harmonic transition-state theory on rev-vdW-DF2 run on reaction PhEt* + O* → cyclo[C(CHCH3)CHCHCHCHCH]* + OH* on Ru(10-11), PhEt: ethylbenzene (remark: this method missed its lab check on barriers) finished: base-10 logarithm of the per-site forward rate constant in s⁻¹ at 200 °C and unit coverages = 0.7, base-10 logarithm of the per-site forward rate constant in s⁻¹ at 300 °C and unit coverages = 2.9, base-10 logarithm of the per-site forward rate constant in s⁻¹ at 400 °C and unit coverages = 4.5, log10 of the reverse rate constant in s⁻¹ at 300 °C, per site at unit coverages = 2.5
harmonic transition-state theory on optB88-vdW//rev-vdW-DF2 run on reaction Mo((CH3)3CN)2* + O* → Mo(CH3C(CH2)(CH3)N)((CH3)3CN)* + OH* on Mo(111) (remark: the same calculation in rev-vdW-DF2 missed its lab check on barriers) finished: base-10 logarithm of the per-site forward rate constant in s⁻¹ at 200 °C and unit coverages = 3.6, base-10 logarithm of the per-site forward rate constant in s⁻¹ at 300 °C and unit coverages = 5.2, base-10 logarithm of the per-site forward rate constant in s⁻¹ at 400 °C and unit coverages = 6.3, log10 of the reverse rate constant in s⁻¹ at 300 °C, per site at unit coverages = 8.9